Simulation summary

reaction Ir(hfac)(CO)2* + O* → Ir(CF3C(O)CC(CF3)O)(CO)2* + OH* on Ir(111) precovered with 5.0 O per nm², 1.61 nm² cell, hfac: hexafluoroacetylacetonate
functional: rev-vdW-DF2
length of the breaking C-H bond in the transition state: 1.50 Å
forming H-O bond distance at the TS: 1.17 Å
absolute value of the transition-state imaginary frequency, frozen slab: 1205 1/cm
net QTAIM charge on the adsorbate in the transition state: -1.07 e
ZPE correction to Ea,fwd: -0.22 eV

decomposition step of surface-bound cyclic CH(O)CH2CH2CHCHCH2CH2CH to cyclic CCH(O)CH2CH2CHCHCH2CH2 plus adsorbed H on Rh(100)
functional: rev-vdW-DF2
length of the breaking C-H bond in the transition state: 1.48 Å
absolute value of the transition-state imaginary frequency, frozen slab: 688 1/cm
net QTAIM charge on the adsorbate in the transition state: -0.66 e
ZPE correction to Ea,fwd: -0.09 eV

Mo((CH3)3CN)2Cl2* -> Mo(CH3C(CH2)(CH3)N)((CH3)3CN)Cl2* + H* on Mo(110) with 6.8×10¹⁴ Cl cm⁻² preadsorbed, 1.75 nm² of surface per periodic cell
functional: rev-vdW-DF2
length of the breaking C-H bond in the transition state: 1.66 Å
absolute value of the transition-state imaginary frequency, frozen slab: 622 1/cm
net QTAIM charge on the adsorbate in the transition state: -1.69 e
ZPE correction to Ea,fwd: -0.15 eV